{"formula": "Si(100)-(2×1), with one NH2 and one H on each dimer, and every NH2 on the same side of the row", "case": "reaction Ru(dmbd)(CO)3 → Ru(dmbd)(CO)2* + CO (Ru(dmbd)(CO)3 = tricarbonyl(2,3-dimethylbutadiene)ruthenium), 1.18 nm² cell", "xc": "HSE06-D3(BJ)//r²SCAN+rVV10", "remark": "not checked against measurements", "reaction energy with the products still adsorbed, referenced to the separated reactants [eV]": 0.45, "overall energy change of reaction from isolated reactants to isolated products [eV]": 0.60, "desorption energy of the gaseous by-product [eV]": 0.15}
{"formula": "TiN(111), with a full layer of O in the places of the next N, and H on one O in three", "case": "reaction O-[C6H11]* + Hf(NMe2)4 → O-Hf(NMe2)3* + [C6H11]NMe2 (Hf(NMe2)4 = tetrakis(dimethylamido)hafnium) at a full inhibitor layer of 3-hexyne (bound by hexyne + H* → C6H11*; 3.1 per nm²), 1.62 nm² cell", "xc": "rev-vdW-DF2//r²SCAN+rVV10", "remark": "not checked against measurements; from a constrained structure, not a true saddle; other bonds change too", "transition-state energy referenced to the reactants at infinite separation [eV]": 5.70, "barrier height measured from the adsorbed state [eV]": 6.31}
{"formula": "clean Cu(111) surface", "case": "reaction HfCl4 → HfCl3* + Cl* at a full inhibitor layer of phenol (bound by phenol → C6H5O* + ½ H2; 4.7 per nm²), less one molecule per cell,, lateral cell area: 1.48 nm²", "xc": "rev-vdW-DF2//r²SCAN+rVV10", "remark": "not checked against measurements; from a constrained structure, not a true saddle; the inhibitors move aside, over an unknown barrier", "transition-state energy referenced to the reactants at infinite separation [eV]": 0.12, "barrier height measured from the adsorbed state [eV]": 0.56, "change in transition-state energy due to the inhibitor (inhibited − uninhibited, most favorable site on each) [eV]": 0.76}
{"formula": "clean Ru(0001) surface", "case": "H2 adsorbed on a full inhibitor layer of (diethylamino)trimethylsilane (bound by SiMe3(NEt2) → SiC7H18N* + ½ H2; 1.9 per nm²), 1.57 nm² supercell, gas pressure 10 Pa", "xc": "transition-state theory on r²SCAN+rVV10", "remark": "this method missed its lab check on layers' densities and losses; includes a rearrangement of the surface; the adsorbed molecule has a nearly broken bond", "log10 θ_mol,eq (fractional, non-reactive) at 250 °C": -9.1}
{"formula": "clean W(110) surface", "case": "reaction [C6H5N]H* + SiH(NMe2)3 → [C6H5N]SiH(NMe2)2* + HNMe2 (SiH(NMe2)3 = tris(dimethylamino)silane) at a full inhibitor layer of aniline (bound by aniline → C6H6N* + ½ H2; 2.7 per nm²), lateral cell area: 1.48 nm²", "xc": "optB88-vdW//r²SCAN+rVV10", "remark": "not checked against measurements", "transition-state energy referenced to the reactants at infinite separation [eV]": 1.03, "barrier height measured from the adsorbed state [eV]": 2.03, "reaction energy with the products still adsorbed, referenced to the separated reactants [eV]": -0.35, "overall energy change of reaction from isolated reactants to isolated products [eV]": 0.14}
{"formula": "amorphous SiO2 film surface with an areal OH density of 4.1/nm²", "case": "HfCl4 adsorbed on a full inhibitor layer of (dimethylamino)dimethyl(octyl)silane (bound by SiMe2(nOct)(NMe2) + H* → SiC10H23* + C2H7N; 2.8 per nm²), less one molecule per cell,, 1.45 nm² supercell, gas pressure 10 Pa", "xc": "transition-state theory on optB88-vdW//r²SCAN+rVV10", "remark": "not checked against measurements; one patch of a glass that a learned potential made; the reference layer relaxed to a lower form; the slab has a lower form; with estimated vibrations", "log10 θ_mol,eq (fractional, non-reactive) at 250 °C": -4.2}
{"formula": "OH-terminated a-WO3 (4.1 OH/nm²) as a model for tungsten native oxide", "case": "tricarbonyl(trimethylenemethane)ruthenium adsorbed on a full inhibitor layer of 3-hexyne (bound by hexyne + H* → C6H11*; 2.7 per nm²), lateral cell area: 1.46 nm²", "xc": "transition-state theory on HSE06-D3(BJ)//r²SCAN+rVV10", "remark": "not checked against measurements; one patch of a glass that a learned potential made; with estimated vibrations", "Arrhenius activation energy of molecular desorption at 250 °C [eV]": 0.58, "log10 k_des (k_des in s⁻¹) for desorption of the intact molecule at 150 °C": 10.6, "log10 k_des (k_des in s⁻¹) for desorption of the intact molecule at 250 °C": 12.0, "log10 k_des (k_des in s⁻¹) for desorption of the intact molecule at 350 °C": 12.9}
{"formula": "amorphous HfO2 film surface with an areal OH density of 6.7/nm²", "case": "reaction O-H* + HfCp(OMe)3 → O-Hf(C5H5)(OMe)2* + MeOH (HfCp(OMe)3 = (cyclopentadienyl)trimethoxohafnium) at a full inhibitor layer of butanethiol (bound by BuSH + OH* → C4H9S* + H2O; 3.3 per nm²), less one molecule per cell,, lateral cell area: 1.19 nm²", "xc": "rev-vdW-DF2//r²SCAN+rVV10", "remark": "not checked against measurements; one patch of a glass that a learned potential made", "transition-state energy referenced to the reactants at infinite separation [eV]": -0.66, "barrier height measured from the adsorbed state [eV]": 0.59, "change in transition-state energy due to the inhibitor (inhibited − uninhibited, most favorable site on each) [eV]": 0.84, "reaction energy with the products still adsorbed, referenced to the separated reactants [eV]": -0.97, "overall energy change of reaction from isolated reactants to isolated products [eV]": -0.49}
{"formula": "bare Mo(110)", "case": "tricarbonyl(cycloheptatriene)molybdenum adsorbed on a full inhibitor layer of bis(dimethylamino)dimethylsilane (bound by SiMe2(NMe2)2 → SiC6H17N2* + ½ H2; 2.0 per nm²), less one molecule per cell,, 1.54 nm² cell", "xc": "r²SCAN+rVV10", "remark": "the adsorbed molecule has taken so much charge that it has all but reacted", "closest-contact distance r_min from adsorbate Mo to surface Mo [Å]": 2.81}
{"formula": "hydrogen-passivated Si0.5Ge0.5(100)-(2×1) surface with a single H on every dimer atom", "case": "reaction MoF6 → MoF5* + F* (opening one of the surface's Si-Ge bonds), 1.22 nm² supercell, gas pressure 10 Pa", "xc": "transition-state theory on HSE06-D3(BJ)//r²SCAN+rVV10", "remark": "r2SCAN+rVV10 missed its lab check on sticking probabilities; a spin crossing wasn't calculated; an electron probably moves on adsorption; from a constrained structure, not a true saddle; its electronic state is in doubt; one random arrangement of the alloy; the path was followed in a higher electronic state; with estimated vibrations", "lg(k/s⁻¹) for the reaction starting from the adsorbed state, 250 °C": 6.7}
{"formula": "amorphous Al2O3 film surface with an areal OH density of 7.2/nm²", "case": "reaction [C8H17O3P]H* + MoO2Cl2 → [C8H17O3P]MoO2Cl* + HCl at a full inhibitor layer of octylphosphonic acid (bound by OctPO3H2 → OctPO3H2*; 4.5 per nm²), lateral cell area: 1.11 nm²", "xc": "optB88-vdW//r²SCAN+rVV10", "remark": "not checked against measurements; a chelated product may be lower; one patch of a glass that a learned potential made; the reference layer relaxed to a lower form; the slab has a lower form", "overall energy change of reaction from isolated reactants to isolated products [eV]": 1.17}
{"formula": "clean Rh(111) surface", "case": "reaction MoO2Cl2 → MoO2Cl* + Cl* at a full inhibitor layer of aniline (bound by aniline → C6H6N* + ½ H2; 3.0 per nm²), 0.99 nm² supercell, gas pressure 10 Pa", "xc": "transition-state theory on r²SCAN+rVV10", "remark": "not checked against measurements; r2SCAN+rVV10's magnetism here may be an artefact; the product can fall back, so it assumes a further step that takes 1 s; with estimated vibrations", "log₁₀ of the net reaction rate per surface site (s⁻¹) at 250 °C, side reactions ignored": -4.1, "log₁₀ of the net reaction rate per surface site (s⁻¹) at 400 °C, side reactions ignored": -6.1, "log₁₀ of the net reaction rate per surface site (s⁻¹) at 550 °C, side reactions ignored": -7.4}
{"formula": "β-Si3N4(0001) with 6.0 OH and 6.0 NH per nm², carrying the product of Ru(chd)(CO)3 → Ru(chd)(CO)2* + CO", "case": "reaction Ru(chd)(CO)2* + H2 → Ru(chd)(CO)(H2)* + CO, 1.50 nm² cell, gas at 10 Pa", "xc": "transition-state theory on ωB97M-V//r²SCAN+rVV10", "remark": "not checked against measurements; the reference surface relaxed to a lower form; the slab has a lower form; with estimated vibrations", "log₁₀ of the net reaction rate per surface site (s⁻¹) at 150 °C, side reactions ignored": -14.4, "log₁₀ of the net reaction rate per surface site (s⁻¹) at 250 °C, side reactions ignored": -11.0, "log₁₀ of the net reaction rate per surface site (s⁻¹) at 350 °C, side reactions ignored": -8.8, "log₁₀ of the net reaction rate per surface site (s⁻¹) at 450 °C, side reactions ignored": -7.1}
{"formula": "bare TaN(100) (cubic, distorted)", "case": "reaction MoO2Cl2 → MoO2Cl* + Cl* at a full inhibitor layer of aniline (bound by aniline → C6H6N* + ½ H2; 3.9 per nm²), lateral cell area: 1.54 nm²", "xc": "rev-vdW-DF2//r²SCAN+rVV10", "remark": "not checked against measurements; a surface atom is drawn up, over an unknown barrier; from a constrained structure, not a true saddle; its electronic state is in doubt; the ideal slab's distortion is peculiar to this cell; the top may be a constrained point on the way into the layer", "transition-state energy referenced to the reactants at infinite separation [eV]": -0.31, "change in transition-state energy due to the inhibitor (inhibited − uninhibited, most favorable site on each) [eV]": 4.60}
{"formula": "native cobalt oxide, modelled as wurtzite CoO(0001) with 5.7 bridging OH/nm²", "case": "MoO2Cl2 adsorbed on a full inhibitor layer of aniline (bound by aniline + OH* → C6H6N* + H2O; 3.6 per nm²), less one molecule per cell,, lateral cell area: 1.40 nm²", "xc": "r²SCAN+rVV10", "remark": "not checked against measurements; includes a rearrangement of the surface", "non-dissociative adsorption energy (negative if bound) [eV]": -2.24}
{"formula": "amorphous MoO3 with 4.1 OH/nm² (model of the native oxide on Mo)", "case": "MoO2Cl2 adsorbed on a full inhibitor layer of ethanol (bound by EtOH + OH* → C2H5O* + H2O; 3.4 per nm²), less one molecule per cell,, lateral cell area: 1.46 nm²", "xc": "transition-state theory on rev-vdW-DF2//r²SCAN+rVV10", "remark": "not checked against measurements; one patch of a glass that a learned potential made; with estimated vibrations", "Arrhenius activation energy of molecular desorption at 400 °C [eV]": 0.67, "log10 k_des (k_des in s⁻¹) for desorption of the intact molecule at 250 °C": 11.7, "log10 k_des (k_des in s⁻¹) for desorption of the intact molecule at 400 °C": 13.1}
{"formula": "bare TiC(100)", "case": "reaction [C4H9S]* + Hf(NMe2)4 → NMe2* + [C4H9S]Hf(NMe2)3 (Hf(NMe2)4 = tetrakis(dimethylamido)hafnium) at a full inhibitor layer of butanethiol (bound by BuSH → C4H9S* + H*; 2.5 per nm²), 1.21 nm² cell", "xc": "r²SCAN+rVV10", "remark": "not checked against measurements; from a constrained structure, not a true saddle; the true top may be higher", "transition-state energy referenced to the reactants at infinite separation [eV]": 0.39, "barrier height measured from the adsorbed state [eV]": 1.30}
{"formula": "Cu2O(100) with a bridging-OH density of 5.6 nm⁻² (copper native-oxide model), holding the O-MoOF3* left when MoOF4 reacts with O-H* and releases HF", "case": "H2 adsorbed, lateral cell area: 1.43 nm²", "xc": "r²SCAN+rVV10", "remark": "the precursor's own reaction is doubtful", "shortest adsorbate–surface H–Cu distance (H of the adsorbate, Cu of the surface) [Å]": 3.06, "net charge of the adsorbed molecule by Bader charge analysis [e]": 0.00}